{"formula": "sphalerite (ZnS)", "case": "+1.6% [001] uniaxial strain, lateral dimensions fixed", "xc": "Stillinger-Weber (force field)", "min. optical phonon freq. at Γ (imag. as negative) [1/cm]": 465.4}
{"formula": "Sc3In2N5", "sg": "R-3m", "xc": "DFT-PBE", "min. optical phonon freq. at Γ (imag. as negative) [1/cm]": 79.57, "average high-frequency dielectric constant": 9.405, "long-wavelength index of refraction (isotropic average)": 3.067}
{"formula": "ordered AlP0.5Sb0.5", "sg": "P3m1, #156", "xc": "PBEsol+D3", "min. optical phonon freq. at Γ (imag. as negative) [1/cm]": 60.15}
{"formula": "TiWO5", "sg": "I4mm, #107", "xc": "DFT (LDA)", "min. optical phonon freq. at Γ (imag. as negative) [1/cm]": -180.6}
{"formula": "PtS", "sg": "P42/mmc", "xc": "DFT-PBE", "min. optical phonon freq. at Γ (imag. as negative) [1/cm]": 104.2}
{"formula": "AgPtCu6", "sg": "P-6m2, #187", "xc": "MACE-MPA-0 (machine-learned potential)", "min. optical phonon freq. at Γ (imag. as negative) [1/cm]": 68.82}
{"formula": "YSbO4", "sg": "I41/amd, #141", "xc": "DFT-PBEsol", "min. optical phonon freq. at Γ (imag. as negative) [1/cm]": 47.22}
{"formula": "LiLaI4", "sg": "Pmc21, #26", "xc": "PET-MAD-S 1.6 (machine-learned potential)", "min. optical phonon freq. at Γ (imag. as negative) [1/cm]": 24.72}